Simulation summary

Crystal  Symmetry  System  Theory  Remark  Result  experiment
trigonal Ta2WTi2C5  P3m1  -  optB88-vdW  -  DOS within ~0.2 eV of EF 0.586 states/eV per atom  -
rhombohedral VRuCoSi3  R3m  -  PBEsol  without LO-TO splitting  maximum zone-center phonon frequency (no LO-TO splitting) 367 cm⁻¹  -
Hf8CN  Fm-3m  -  HSE06  -  K0 141 GPa  -
K2MoOBr5  I4mm  -  HSE06  -  frequency of the lowest Γ-point optical mode (negative values denote imaginary frequencies) -31.99 cm⁻¹  -
orthorhombic NbRu3RhAl3  Amm2  -  PBEsol  -  calculated VBM–CBM gap 0.00 eV  -
A-type La2O3  -  -  HSE06  -  calculated minimum direct energy gap 5.416 eV  La2O3 (C-form, Ia-3): optical gap = 5.6 eV (film, onset of strong absorption, UV absorption edge)
monoclinic RbVOBr2Cl2  C2  -  PBEsol  doubtful  ε(0) 7.3  -
monoclinic Na2NiPd2  C2/m  -  r2SCAN  doubtful  cell volume per atom 19.5 A^3/atom  -
tetragonal BaLaTe2  P4/mmm  -  MACE-MPA-0 (machine-learned potential)  -  E_f -1.64 eV/atom  -
rhombohedral CaBiSbTiO6  R3  -  r²SCAN+D3(BJ)-ATM  -  ε(0) 24.1  -
monoclinic ordered In0.5Ga0.5P0.25Sb0.25As0.5  Pm  on the lattice of In2Al2PSbAs2  r2SCAN  -  mean nearest-neighbor separation 2.510 Å; mean Ga-site bond distance (CN = 4) 2.514 Å  -
monoclinic ordered SrPb2Te2.5S0.5  C2/m  -  MACE-MPA-0 (machine-learned potential)  -  K0 37 GPa  -
Mn2PtGe  P4/mmm  -  HSE06  -  C13 103.0 GPa; C33 170.5 GPa; C44 65.62 GPa; highest spin moment of any atom 4.332 μ_B; Poisson's ratio from the Hill-averaged bulk and shear moduli 0.319; polycrystalline longitudinal elastic wave velocity vl 4.102 km s⁻¹  -
MnCd3O4  Pmmm  -  MS-PBEl  doubtful: it includes the strain energy of another functional's geometry  E_f -1.04 eV/atom  -
Au2CdSiSeS2Te  Cm  -  LDA  doubtful: it relaxed to a cell whose proportions differ from the given one's by over 8%  cell volume per atom 22.7 A^3/atom  -
trigonal LiInRuH6  P312  -  PBEsol+DMFT  -  largest persistent d-electron local moment in the paramagnet 0.000 μ_B; instantaneous d-shell moment (maximum over sites) 1.296 μ_B  -